amorphous InGaZnO4 with 6.9 OH per nm², surface Ga atom (bonded to 4 O, and to C of the adsorbate; 0.9 Å below the adsorbate-free surface's top heavy atom) beside intact adsorbed InCp, coverage 0.86 per nm² by HSE06 ΔSCF on r²SCAN+rVV10 geometries (remark: its lab check passed, but had no case like this; one small patch, and a learned potential made the glass; the surface is metastable, as it has a lower form; partly dissociated, with a bond stretched by over 18%; its calibration, in a metal, may not carry over) -> Ga 2p3/2 BE (vs. E$_{vac}$ of the adsorbate-free surface, one-point calibration to experiment) 1121.92 eV